PdSeS [Pca2₁] / DFT-PBEsol / V/N: 20 Å³/atom
MnCuCdAl [P4mm] / MACE-MPA-0 (machine-learned potential) / enthalpy of formation: 0.0 eV/atom
rhombohedral sodium niobate(11-20) surface [R3c], film thickness 8.2 Å / DFT-PBEsol / surface formation energy: 1.0 J/m²
NbMo₅ [Cmmm] / PET-MAD-S 1.6 (machine-learned potential) (remark: without LO-TO splitting) / top zone-centre optical mode: 223 cm-1
KMgP [Cmme], Ba dopant on a K site, 1 in every 8, with -4.5% equibiaxial strain parallel to (110) in the ordered crystal's frame / DFT (r2SCAN) / substitution energy: 0.6 eV
TaIrSi [Pnma] / DFT-PBE / electronic density of states near the Fermi level (within about 0.4 eV): 0.319 states/eV per atom
Hf₂PtNiGe₂ [R3m] / SevenNet-0 (machine-learned potential) / V/N: 18 Å³/atom
TaNSe(001) surface [P2₁/c], film thickness 5.6 Å / DFT-PBEsol / conduction band minimum below the vacuum level: 5.3 eV
L12 CuAu₃(111) surface, film thickness 9.2 Å / DFT-PBEsol / surface formation energy: 1.1 J/m²
Bi2SO5 [Aem2], Sn substituting for Bi (8-fold site), 1 in 8 / r²SCAN+D3(BJ)-ATM (remark: doubtful: it includes the strain energy of another functional's geometry) / substitution energy: 0.6 eV
CaN₂ (calcium diazenide) [I4/mmm] / DFT (LDA) / electronic density of states near the Fermi level (within about 0.2 eV): 0.445 states/eV per atom / Fermi-surface average of v_F: 5.531 10⁵ m/s
ScGaO3 [R-3] / MACE-MPA-0+D3(BJ) (machine-learned potential) / V/N: 12 Å³/atom
alpha-tin [Fd-3m], As substitutional, 1 of 32 replaced / DFT (r2SCAN) (remark: doubtful: two programs disagree under PBEsol) / change in cell volume per atom: -0.378 %
ordered Mg₀.₂₅Zn₀.₇₅S₀.₇₅Se₀.₁₂₅Te₀.₁₂₅ [Cm] / DFT-PBEsol / V/N: 21 Å³/atom
alpha-cristobalite SiO2 [P41212], (001) surface, 8.8 Å film / DFT-PBE / theoretical band gap: 3.6 eV; vs observed: bulk SiO2 (phase not stated): band gap = 9.0 eV (indirect)
ordered GaTe₀.₇₅Se₀.₂₅ [P3m1], neutral missing Ga atom (site 2 of 4), 32-atom supercell, referenced to the pure elements / r²SCAN+D3(BJ) / energy of formation: 2.2 eV
Ge5SiAsP5 [Cm] / PBE+D3(BJ) / enthalpy of formation: 0.0 eV/atom
Na2LiF3 [P-3m1], (10-10) surface, 5.5 Å film / PBE+D4 / ionization potential (IP): 7.5 eV
Mn2FeGe [Ama2], (100) surface, 8.2 Å film / DFT-PBEsol / vacuum work function: 4.7 eV
WMoS2Se2 [Pm], sheet, 1 layer / PBE+D3(BJ) / conduction band minimum below the vacuum level: 3.9 eV
B2NP [R3m], (11-20) surface, 7.2 Å film / DFT-PBEsol / mean NN distance: 1.630 angstrom / geometric slab thickness excluding atomic radii: 6.611 angstrom / shortest interatomic distance d_min: 1.475 angstrom
Al₄Hf₂C₅ [C2/m], Ta dopant on a Hf site, 1 of 6 replaced / SevenNet-0 (machine-learned potential) / substitution energy: 0.6 eV
In2AlGaO6 [R3], Pb substituting for Al, 1 in 4 / PBE+D3(BJ) (remark: doubtful) / total spin moment per cell: 0.480 μ_B / highest spin moment of any atom: 0.111 μ_B
TiNbB₂(010) surface [Amm2], film thickness 8.2 Å / DFT (r2SCAN) / electronic density of states near the Fermi level (within about 0.2 eV): 0.657 states/eV per atom
Ca₂Au₂Pb [P4/mbm], Bi dopant on a Pb site, 1 of 6 replaced / rSCAN (remark: doubtful: it includes the strain energy of another functional's geometry) / substitution energy: -0.4 eV
SbVSe₄ [P-6m2], W dopant on a vanadium site, 1 in every 4, with +2% equibiaxial strain parallel to (0001) in the ordered crystal's frame / rev-vdW-DF2 / substitution energy: 0.9 eV
rock-salt scandium nitride, neutral missing Sc atom, supercell of 32 atoms, under scandium-rich conditions / DFT (LDA) (remark: doubtful: it includes the strain energy of another functional's geometry) / energy of formation: 10.1 eV
ordered In₀.₅Ga₀.₅P₀.₅As₀.₅(010) surface [Cm], film thickness 4.1 Å / HSE06@PBE / conduction band minimum below the vacuum level: 3.3 eV
Na₃Li₃Cl₄I₂ [P2/m] / HSE06@PBE / theoretical widest gap in the density of states around E_F: 3.970 eV / theoretical highest occupied to lowest unoccupied eigenvalue gap: 3.970 eV
Li₉Bi₂Sb [Immm] / DFT-PBEsol / V/N: 18 Å³/atom
LiInO₂ (lithium indium oxide) [R-3m], (11-20) facet, film thickness 9.5 Å / PBE0@PBE / ionization potential (IP): 7.1 eV
ScAlO₃ (scandium aluminate) [R3c] / DFT (r2SCAN) (remark: doubtful: it includes the strain energy of another functional's geometry) / enthalpy of formation: -3.5 eV/atom